DFT results

Calculations on gaseous YOBr (name: bromooxoyttrium) with binary-encounter-Bethe (BEB) theory on Hartree-Fock orbitals with an ωB97M-V threshold (remark: not checked against measurements; Hartree-Fock's electronic state may differ from DFT's) yield an electron-impact ionisation rate coefficient for Maxwellian electrons at kT = 2 eV of 4.7e-16 m³/s, an electron-impact ionisation rate coefficient for Maxwellian electrons at kT = 3 eV of 3.5e-15 m³/s, an electron-impact ionisation rate coefficient for Maxwellian electrons at kT = 5 eV of 2e-14 m³/s and an electron-impact ionisation rate coefficient for Maxwellian electrons at kT = 10 eV of 8.7e-14 m³/s.